{"compound": "Pd7Au", "space_group": "Fm-3m, #225", "system": "substitutional zinc impurity at the palladium site (next to 2 Au and 10 Pd), 1 out of 28", "method": "r²SCAN+rVV10", "substitution energy [eV]": -1.45}
{"compound": "InTe", "space_group": "Fm-3m", "system": "Si substituting for In, 1 in 16", "method": "SevenNet-0 (machine-learned potential)", "substitution energy [eV]": 1.09}